Simulation summary

At the DD-PBE0 on HSE06 geometries level, Si on N's site next to a vacancy of N in beta-Si3N4 (P63/m) (charge -1, spin 1/2, on the N site with 3 Si at a mean 1.74 Å and the N site with 3 Si at a mean 1.74 Å, about C1 symmetry, nucleus: N with 3 Si at 1.73 to 1.74 Å, 6.03 Å from the atom with the most spin) (remark: this charge is never the stable one) shows an isotropic ¹⁴N hyperfine coupling a of 7.53 MHz, an axial ¹⁴N hyperfine coupling b (A∥ = a + 2b) of 0.76 MHz, a quadrupole coupling eQVzz/h of ¹⁴N of -2.53 MHz and a net spin on the atom (in its Voronoi cell) of 0.016 electrons.